molybdenum disulfide, isolated sheet, biaxial strain ε<sub>∥</sub> = +1.6% by PBEsol -> CBM depth below vacuum 4.39 eV
WMoS4, sheet by HSE06 -> CBM depth below vacuum 3.86 eV
BiSb5Se3Te6, sheet, -0.75% uniaxial strain along a shortest lattice vector by revPBE+D3(BJ) -> CBM depth below vacuum 4.16 eV
VCrCl6, sheet, -0.5% uniaxial strain in its plane, at right angles to a shortest lattice vector by r²SCAN -> CBM depth below vacuum 5.75 eV
SSb<sub>4</sub>Se<sub>2</sub>Te<sub>3</sub>, isolated sheet by PBE (remark: doubtful) -> CBM depth below vacuum 4.59 eV
BiS<sub>3</sub>Sb, isolated sheet by PBE -> CBM depth below vacuum 5.19 eV
GST124, isolated sheet by PBEsol (remark: doubtful) -> CBM depth below vacuum 4.18 eV
Hf<sub>3</sub>Se<sub>7</sub>TeZr, isolated sheet, biaxial strain ε<sub>∥</sub> = +2.4% by PBE -> CBM depth below vacuum 4.94 eV
HfSeTe, isolated sheet, biaxial strain ε<sub>∥</sub> = +3% by RPBE -> CBM depth below vacuum 4.53 eV
Ge<sub>2</sub>S<sub>5</sub>SbSc, isolated sheet, uniaxial strain ε<sub>xx</sub> = -1%, x ∥ shortest lattice vector by HSE06 (remark: doubtful) -> CBM depth below vacuum 5.62 eV
Cd<sub>2</sub>ClP, isolated sheet by HSEsol (remark: doubtful) -> CBM depth below vacuum 4.36 eV
As2Te3, sheet by TPSS -> CBM depth below vacuum 4.04 eV
GeBiSbTe₄, two-dimensional crystal by PBE -> CBM depth below vacuum 4.17 eV
SSeZr, isolated sheet, cell parameters taken from PtSSe by WC (remark: doubtful) -> CBM depth below vacuum 5.40 eV
CdI<sub>4</sub>Sn, isolated sheet by HSE06 -> CBM depth below vacuum 3.59 eV
molybdenum diselenide, isolated sheet by HSEsol -> CBM depth below vacuum 3.65 eV